Simulation summary

tetragonal InNi$_2$Co in P4/mmm, tetragonal by MS-B86bl => formation enthalpy 0.01 eV per atom
tetragonal Rh$_2$CoFe$_5$ in I4/mmm, tetragonal, (001) biaxial strain, ε$_∥$ = -2.25%, ε$_⊥$ = 0 by r²SCAN => magnetic moment 2.31 μ_B/atom
monoclinic Al$_7$Co$_2$Mn$_2$ in C2/m, monoclinic, -2% biaxial strain parallel to (001) by PBEsol (remark: doubtful: this method may have relaxed the cell to another structure than the given one) => density of states within about 0.4 eV of the Fermi energy 0.625 states/eV per atom, maximum local spin moment 0.001 μB
tetragonal PtRuCaSi$_2$ in I-4m2, tetragonal by SevenNet-l3i5 (machine-learned potential) (remark: without LO-TO splitting) => ω$_{max}$(Γ) 389 cm-1